First-principles data

bare Co(0001) vs. a-SiO2 (4.1 OH/nm²), initial uptake of HfCl4 after the inhibitor (dimethylamino)trimethylsilane (100 Pa; a full layer wherever it stays), precursor pressure at the surface 10 Pa by transition-state theory on optB88-vdW//r2SCAN+rVV10 (no better than guessing on published processes) (remark: r2SCAN+rVV10 missed its lab check on sticking probabilities; first steps on ideal surfaces, not a film's selectivity; one patch of a glass that a learned potential made; the slab has a lower form; this approach missed its lab check on selectivity; uptake on Co(0001) is rough; uptake on SiO2 may be too high) → log10 of the uptake rate on Co(0001) over that on SiO2 (150 °C) 12.7, log10 of the uptake rate on Co(0001) over that on SiO2 (250 °C) 11.2